| compound | system | functional | remark | atoms-in-molecules (AIM) charge on that oxygen atom [e] |
|---|---|---|---|---|
| oxygen interstitial in a-Ga2O3 | charge -1, with O bonded to Ga at 1.94 Å, Ga at 2.04 Å | r²SCAN | a learned potential made the glass | -0.91 |
| oxygen interstitial defect in amorphous In-Ga-Zn oxide of metal composition In:Ga:Zn = 1:3:2 | charge -1, with O bonded to In at 2.12 Å, Ga at 2.22 Å, In at 2.26 Å | r²SCAN | a learned potential made the glass | -0.93 |